Computed values

| Compound | Symmetry | System | Method | Result |
|---|---|---|---|---|
| Ta5CN4 | P-6m2, #187 | F_N defect (site 2 of 2), 1-in-16 replacement | rev-vdW-DF2 | density of states within about 0.4 eV of the Fermi level 0.239 states/eV per atom |
| strontium stannate (SrSnO3) | Imma, #74 | C_O defect (3-fold site), 1-in-18 replacement | HSE06 | substitution energy 7.76 eV |